Computed values

Ga2Sc3Na3N6 (P-6) was studied in SevenNet-l3i5 (machine-learned potential), where its bulk modulus equals 80 GPa.

HfTaS2Se2 (P-3m1) was studied in r²SCAN+rVV10, where its bulk modulus equals 40 GPa.

WNb3 (Immm) was studied in DFT (PBEsol), where its bulk modulus equals 211 GPa.

Hf2UO6 (C2/m) was studied in MACE-MPA-0 (machine-learned potential), where its bulk modulus equals 140 GPa.

La2CaSiO6 (R-3) was studied in MACE-MPA-0 (machine-learned potential), where its bulk modulus equals 140 GPa.

Within MACE-MPA-0 (machine-learned potential), Mo5TaTi2 (P4_2/mmc) is found to have a bulk modulus of 213 GPa.

CuSr2LiO4 (P4/mmm) (fixed LiSr2AgO4 cell) was studied in DFT (PBEsol), where its bulk modulus equals 78 GPa.

PbMg6O8 (Fm-3m) was studied in DFT (PBEsol), where its bulk modulus equals 127 GPa.